Computed values

Compound; Space group; Case; Method; Remark; Result; experiment
SnCuPdCo; P3m1, No. 156; -; r2SCAN; -; "lattice constant a 3.905 Å; lattice constant c 4.890 Å"; -
CdAuKSe2; P-1, No. 2; neutral Au(i), cell size N_atoms = 30; r2SCAN; -; largest shift of a host atom 1.204 Å; -
AlAs (110) surface; -; 12.1 Å thick film; r2SCAN; -; ionization energy 5.62 eV; AlAs (F-43m): ionisation energy 6 eV
Fe3As; P63/mmc; (10-10) surface, 13.0 Å film; PET-OMat-S (machine-learned potential); -; surface energy 0.95 J/m2; -
D024 ZrPt3; P63/mmc; (0001) surface, 6.9 Å film; r2SCAN; -; work function 5.02 eV; -
IrRuBaO6; P312, No. 149; -; BEEF-vdW; -; "density of states within about 0.4 eV of the Fermi level 0.442 states/eV per atom; spin polarisation near the Fermi level 15.41 %; largest spin moment on one atom 1.103 μB"; -
CuYF6; R-3, No. 148; neutral V(F), cell size N_atoms = 32; DD-PBE0; -; "computed gap between filled and empty levels 4.109 eV; net spin moment of the cell 7 μB; largest spin moment on one atom 1.387 μB"; -
HfTiNi8; P4/m; -; HSE06; -; "density of states within about 0.4 eV of the Fermi level 0.659 states/eV per atom; shear modulus (Hill average) 54.39 GPa; Young's modulus (Hill average) 149.3 GPa; Poisson's ratio (Hill average) 0.372; longitudinal speed of sound in a polycrystal 5.229 km/s; transverse speed of sound in a polycrystal 2.357 km/s"; -
MgV4O10; Amm2; W substituting for V (9-fold site), 1 in 12; MS0; doubtful: it includes the strain energy of another functional's geometry; substitution energy 1.88 eV; -
NiCoRu2Ge4 (010) surface; Cm, No. 8; 5.6 Å thick film; PBEsol; -; work function 4.80 eV; -
Ti3Ni4Si4; C2/m; Zr substituting for Ti (6-fold site), 1 in 9; PBEsol; -; substitution energy -0.68 eV; -
Zn2MgS3; Pmn21, No. 31; -; DD-r2SCANH; -; "computed widest gap near the Fermi level 4.369 eV; computed gap between filled and empty levels 4.369 eV"; -